Computed values

crystal, case, method, remark, result
NH2 adlayer on Mo/Si-terminated t-MoSi2(110), 1.25 nm² cell, r²SCAN+rVV10//rev-vdW-DF2, not checked against measurements; the surface itself rearranges; at best metastable in rev-vdW-DF2, "adlayer formation energy per adsorbate at 15.2/nm², with gaseous NH3 and H2 as reference states 0.06 eV"
an adlayer of SiCl on Mo(110), 1.12 nm² cell, rev-vdW-DF2, lies above a mixture of thinner and denser layers in rev-vdW-DF2, "mean energy of formation per adspecies at a surface density of 11.6 nm⁻², relative to SiH4(g), HCl(g) and H2(g) -1.72 eV"
acetylacetonate adsorbed on Ir(111), "1.03 nm² cell, acac: acetylacetonate", RPBE//rev-vdW-DF2, not checked against measurements, "mean energy of formation per adspecies at a surface density of 1.0 nm⁻², relative to CH4(g), H2O(g) and H2(g) 6.63 eV; mean energy of formation per adspecies at a surface density of 1.9 nm⁻², relative to CH4(g), H2O(g) and H2(g) 6.70 eV; mean energy of formation per adspecies at a surface density of 2.9 nm⁻², relative to CH4(g), H2O(g) and H2(g) 7.12 eV; mean energy of formation per adspecies at a surface density of 3.9 nm⁻², relative to CH4(g), H2O(g) and H2(g) 7.62 eV"
HCOO adlayer on the Ru(10-15) surface, 1.35 nm² cell, RPBE//rev-vdW-DF2, -, "mean energy of formation per adspecies at a surface density of 8.9 nm⁻², relative to H2O(g), CH4(g) and H2(g) 2.09 eV"
adsorbed layer of SiH on Si-terminated TaSi2(10-12), 1.53 nm² cell, r²SCAN+rVV10//rev-vdW-DF2, not checked against measurements; the surface itself rearranges; at best metastable in rev-vdW-DF2, "adlayer formation energy per adsorbate at 13.8/nm², with gaseous SiH4 and H2 as reference states -0.15 eV; adlayer formation energy per adsorbate at 14.4/nm², with gaseous SiH4 and H2 as reference states -0.09 eV"
"(110) facet of CoAl, Al/Co-terminated, with adsorbed CN", 0.91 nm² cell, optB88-vdW//rev-vdW-DF2, "not checked against measurements; may be far too high, as forms that rebuild the surface were set aside", "mean energy of formation per adspecies at a surface density of 12.1 nm⁻², relative to CH4(g), NH3(g) and H2(g) 2.86 eV"
adlayer of Cp on Al-terminated θ-CuAl2(001), 1.83 nm² cell, rev-vdW-DF2, not checked against measurements, "adlayer formation energy per adsorbate at 0.5/nm², with gaseous CH4 and H2 as reference states 4.99 eV; adlayer formation energy per adsorbate at 1.1/nm², with gaseous CH4 and H2 as reference states 5.06 eV; adlayer formation energy per adsorbate at 1.6/nm², with gaseous CH4 and H2 as reference states 5.05 eV; adlayer formation energy per adsorbate at 2.2/nm², with gaseous CH4 and H2 as reference states 5.03 eV; adlayer formation energy per adsorbate at 2.7/nm², with gaseous CH4 and H2 as reference states 5.02 eV; adlayer formation energy per adsorbate at 3.8/nm², with gaseous CH4 and H2 as reference states 5.40 eV"
CN adlayer on the Rh(211) surface, 1.07 nm² cell, r²SCAN+rVV10//rev-vdW-DF2, the slab's lower magnetic state isn't used, "mean energy of formation per adspecies at a surface density of 9.4 nm⁻², relative to CH4(g), NH3(g) and H2(g) 2.44 eV; mean energy of formation per adspecies at a surface density of 10.3 nm⁻², relative to CH4(g), NH3(g) and H2(g) 2.55 eV; mean energy of formation per adspecies at a surface density of 11.2 nm⁻², relative to CH4(g), NH3(g) and H2(g) 2.76 eV"
an adlayer of CH3O on Si-terminated IrSi(011) (axes b < a < c), 1.57 nm² cell, r²SCAN+rVV10//rev-vdW-DF2, not checked against measurements; the surface itself rearranges, "mean energy of formation per adspecies at a surface density of 6.4 nm⁻², relative to CH4(g), H2O(g) and H2(g) -0.01 eV; mean energy of formation per adspecies at a surface density of 7.6 nm⁻², relative to CH4(g), H2O(g) and H2(g) 0.19 eV; mean energy of formation per adspecies at a surface density of 8.9 nm⁻², relative to CH4(g), H2O(g) and H2(g) 0.33 eV; mean energy of formation per adspecies at a surface density of 10.2 nm⁻², relative to CH4(g), H2O(g) and H2(g) 0.48 eV"
adsorbed layer of Cl atoms on Si-terminated tetragonal WSi2(112), 1.24 nm² cell, r²SCAN+rVV10//rev-vdW-DF2, not checked against measurements, "mean reaction energy per adsorbate for forming the adlayer from Cl2(g), at 0.8 nm⁻² -2.62 eV; mean reaction energy per adsorbate for forming the adlayer from Cl2(g), at 3.2 nm⁻² -2.53 eV; mean reaction energy per adsorbate for forming the adlayer from Cl2(g), at 4.8 nm⁻² -2.47 eV"
adlayer of MeCp on Al/Sc-terminated Al3Sc(111), 1.16 nm² cell, optB88-vdW//rev-vdW-DF2, "not checked against measurements; a forced packing, past saturation", "adlayer formation energy per adsorbate at 4.3/nm², with gaseous CH4 and H2 as reference states 5.91 eV"
an adlayer of CH on Si-terminated PtSi(011) (axes b < a < c), 1.58 nm² cell, RPBE//rev-vdW-DF2, not checked against measurements; the surface itself rearranges; lies above a mixture of thinner and denser layers in rev-vdW-DF2, "adlayer formation energy per adsorbate at 2.5/nm², with gaseous CH4 and H2 as reference states 2.23 eV; adlayer formation energy per adsorbate at 5.1/nm², with gaseous CH4 and H2 as reference states 2.20 eV; adlayer formation energy per adsorbate at 8.9/nm², with gaseous CH4 and H2 as reference states 2.33 eV"
an adlayer of CH3O on Si-terminated TiSi(210) (axes b < c < a), 0.97 nm² cell, RPBE//rev-vdW-DF2, not checked against measurements; the surface itself rearranges; at best metastable in rev-vdW-DF2, "mean energy of formation per adspecies at a surface density of 12.3 nm⁻², relative to CH4(g), H2O(g) and H2(g) 1.66 eV"
SiCl* on Ru/Si-terminated RuSi(110) (CsCl-type), 0.97 nm² cell, rev-vdW-DF2, not checked against measurements, "mean energy of formation per adspecies at a surface density of 1.0 nm⁻², relative to SiH4(g), HCl(g) and H2(g) -1.56 eV; mean energy of formation per adspecies at a surface density of 3.1 nm⁻², relative to SiH4(g), HCl(g) and H2(g) -1.56 eV; mean energy of formation per adspecies at a surface density of 4.1 nm⁻², relative to SiH4(g), HCl(g) and H2(g) -1.55 eV; mean energy of formation per adspecies at a surface density of 5.1 nm⁻², relative to SiH4(g), HCl(g) and H2(g) -1.53 eV; mean energy of formation per adspecies at a surface density of 6.2 nm⁻², relative to SiH4(g), HCl(g) and H2(g) -1.51 eV; mean energy of formation per adspecies at a surface density of 7.2 nm⁻², relative to SiH4(g), HCl(g) and H2(g) -1.47 eV"
an adlayer of atomic O on Al/Ni-terminated NiAl(110), 0.94 nm² cell, optB88-vdW//rev-vdW-DF2, not checked against measurements, "mean reaction energy per adsorbate for forming the adlayer from O2(g), at 1.1 nm⁻² -3.35 eV; mean reaction energy per adsorbate for forming the adlayer from O2(g), at 4.3 nm⁻² -3.71 eV; mean reaction energy per adsorbate for forming the adlayer from O2(g), at 8.5 nm⁻² -3.68 eV"
an adlayer of (CH3)3CN on W(110), 1.14 nm² cell, r²SCAN+rVV10//rev-vdW-DF2, not checked against measurements, "mean energy of formation per adspecies at a surface density of 0.9 nm⁻², relative to CH4(g), NH3(g) and H2(g) 0.69 eV; mean energy of formation per adspecies at a surface density of 1.8 nm⁻², relative to CH4(g), NH3(g) and H2(g) 0.71 eV; mean energy of formation per adspecies at a surface density of 2.6 nm⁻², relative to CH4(g), NH3(g) and H2(g) 0.80 eV; mean energy of formation per adspecies at a surface density of 3.5 nm⁻², relative to CH4(g), NH3(g) and H2(g) 0.85 eV"
adlayer of TaCp on N-terminated ε-TaN(10-11), 1.96 nm² cell, r²SCAN+rVV10//rev-vdW-DF2, "not checked against measurements; a forced packing, past saturation", "adlayer formation energy per adsorbate at 4.6/nm², with bulk Ta, gaseous CH4 and gaseous H2 as reference states 5.20 eV; adlayer formation energy per adsorbate at 5.1/nm², with bulk Ta, gaseous CH4 and gaseous H2 as reference states 5.63 eV"
adsorbed layer of CH3CH(CH2)CH3 on Al-terminated Al3Ta(110), 1.4 nm² cell, rev-vdW-DF2, not checked against measurements, "adlayer formation energy per adsorbate at 5.0/nm², with gaseous CH4 and H2 as reference states 2.43 eV; adlayer formation energy per adsorbate at 5.7/nm², with gaseous CH4 and H2 as reference states 2.81 eV"
"H-adsorbed RhSi(011) (MnP-type, Si-terminated, axes b < a < c)", 1.58 nm² cell, rev-vdW-DF2, not checked against measurements; lies above a mixture of thinner and denser layers in rev-vdW-DF2, "mean reaction energy per adsorbate for forming the adlayer from H2(g), at 2.5 nm⁻² -0.28 eV; mean reaction energy per adsorbate for forming the adlayer from H2(g), at 5.1 nm⁻² -0.29 eV"
Al adatom layer on Al-terminated Al3Ti(110), 1.4 nm² cell, rev-vdW-DF2, not checked against measurements; lies above a mixture of thinner and denser layers in rev-vdW-DF2, "average formation energy per adsorbate at a coverage of 8.6 nm⁻², relative to bulk Al 0.00 eV; average formation energy per adsorbate at a coverage of 10.7 nm⁻², relative to bulk Al 0.00 eV; average formation energy per adsorbate at a coverage of 12.9 nm⁻², relative to bulk Al 0.01 eV; average formation energy per adsorbate at a coverage of 15.0 nm⁻², relative to bulk Al 0.01 eV"
an adlayer of SiH3 on Si-terminated C49-TiSi2(021) (axes a < c < b), 1.36 nm² cell, rev-vdW-DF2, not checked against measurements, "adlayer formation energy per adsorbate at 0.7/nm², with gaseous SiH4 and H2 as reference states -0.96 eV; adlayer formation energy per adsorbate at 3.7/nm², with gaseous SiH4 and H2 as reference states -0.72 eV; adlayer formation energy per adsorbate at 5.2/nm², with gaseous SiH4 and H2 as reference states -0.64 eV; adlayer formation energy per adsorbate at 8.8/nm², with gaseous SiH4 and H2 as reference states -0.21 eV; adlayer formation energy per adsorbate at 9.6/nm², with gaseous SiH4 and H2 as reference states -0.09 eV"
"(111) facet of NiSi, Ni/Si-terminated, with adsorbed SiH", 1.16 nm² cell, rev-vdW-DF2, not checked against measurements, "adlayer formation energy per adsorbate at 0.9/nm², with gaseous SiH4 and H2 as reference states -1.02 eV; adlayer formation energy per adsorbate at 2.6/nm², with gaseous SiH4 and H2 as reference states -1.02 eV; adlayer formation energy per adsorbate at 7.8/nm², with gaseous SiH4 and H2 as reference states -0.48 eV; adlayer formation energy per adsorbate at 10.4/nm², with gaseous SiH4 and H2 as reference states -0.41 eV; adlayer formation energy per adsorbate at 12.1/nm², with gaseous SiH4 and H2 as reference states -0.32 eV"
"SiH3(ads) layer on HfSi(210) (Si-term., b < c < a)", 1.07 nm² cell, rev-vdW-DF2, not checked against measurements, "adlayer formation energy per adsorbate at 0.9/nm², with gaseous SiH4 and H2 as reference states -1.01 eV; adlayer formation energy per adsorbate at 1.9/nm², with gaseous SiH4 and H2 as reference states -0.97 eV; adlayer formation energy per adsorbate at 2.8/nm², with gaseous SiH4 and H2 as reference states -0.99 eV; adlayer formation energy per adsorbate at 3.7/nm², with gaseous SiH4 and H2 as reference states -1.01 eV; adlayer formation energy per adsorbate at 4.7/nm², with gaseous SiH4 and H2 as reference states -0.89 eV; adlayer formation energy per adsorbate at 5.6/nm², with gaseous SiH4 and H2 as reference states -0.84 eV"
adlayer of acac on Sc/Si-terminated ScSi(010) (axes c < a < b), "1.16 nm² cell, acac: acetylacetonate", RPBE//rev-vdW-DF2, not checked against measurements, "mean energy of formation per adspecies at a surface density of 0.9 nm⁻², relative to CH4(g), H2O(g) and H2(g) 4.29 eV; mean energy of formation per adspecies at a surface density of 2.6 nm⁻², relative to CH4(g), H2O(g) and H2(g) 4.07 eV; mean energy of formation per adspecies at a surface density of 3.4 nm⁻², relative to CH4(g), H2O(g) and H2(g) 4.23 eV"